Simulation summary

Within HSE06 hybrid DFT, the (100) surface of AlBN2 (P-4m2, tetragonal) (7.0 Å film) is found to have a theoretical smallest valence-to-conduction band gap at the same k-point of 3.711 eV.
Within r2SCAN meta-GGA, Fe2Pd6Cu (Fmmm, orthorhombic) (remark: without LO-TO splitting) is found to have a highest optical phonon frequency at Γ of 241 cm⁻¹.
AlIn2N2Sb (Cm, monoclinic) was studied in MACE-MPA-0 (machine-learned potential) (remark: doubtful: it relaxed to a cell whose proportions differ from the given one's by over 8%), where its bulk modulus K equals 85 GPa.
A neutral missing titanium atom (Va_Ti) (site 1 of 2) in Ti2VMo5N4 (Pmm2, orthorhombic) (24-atom cell) was studied in DFT (PBEsol), where its mean density of states in a window of roughly ±0.4 eV centred on E_F equals 0.576 states/eV per atom.
The (100) surface of BaCu2P2 (P4/nmm, tetragonal) (4.2 Å film) was studied in vdW-DF-cx, where its mean density of states in a window of roughly ±0.2 eV centred on E_F equals 0.489 states/eV per atom.
N substituting for O (next to 1 Zr) in SrLa2ZrO6 (R3) (4.17% N) was studied in HSE06 hybrid DFT, where its theoretical max. energy gap near E_F equals 2.666 eV, its theoretical energy gap between occupied and unoccupied states equals 2.245 eV, its net spin magnetization integrated over the cell equals 1 μB and its largest local magnetic moment (spin contribution) equals 0.726 μB.
Within AM05, the (010) surface of YHfNi2Al4 (Amm2, orthorhombic) (8.1 Å film) is found to have a theoretical VBM–CBM gap of 0.0 eV.
Within r2SCAN meta-GGA, a neutral missing indium atom (V_In) in Mn2FeInN (P4/mmm, tetragonal) (30-atom cell) is found to have an average outward relaxation of the first-neighbor shell around the defect of -0.052 Å and a maximum atomic displacement in the host lattice of 0.175 Å.
The (11-20) surface of NaCd4As3 (R-3m, rhombohedral) (8.9 Å film) was studied in r2SCAN meta-GGA, where its EA equals 4.2 eV.
Within DFT (PBEsol), the (11-20) surface of Mg2SeTe (P3m1, trigonal) (6.6 Å film) is found to have an EA of 3.3 eV.
Ti2Rh (I4/mmm, tetragonal) was studied in HSEsol, where its mean density of states in a window of roughly ±0.4 eV centred on E_F equals 0.341 states/eV per atom.
The (001) surface of LaPd4Ge2 (P4_2/mnm, tetragonal) (9.8 Å film) was studied in WC, where its work function equals 3.7 eV.
Cs3RbOBr2 (Immm, orthorhombic) was studied in r2SCAN meta-GGA, where its formation energy per atom equals -1.7 eV atom⁻¹.
Within DFT-LDA, the (10-11) surface of hexagonal diamond silicon (P6_3/mmc, hexagonal) (10.3 Å film, hydrogen-capped) is found to have an ionization potential (IP) of 4.7 eV.
Within EAM (force field), Ti6W3Co2Ni (Cmmm, orthorhombic) is found to have a bulk modulus K of 165 GPa.
Sc6AsSe5 (C2/m) was studied in r2SCAN meta-GGA, where its mean density of states in a window of roughly ±0.4 eV centred on E_F equals 0.527 states/eV per atom.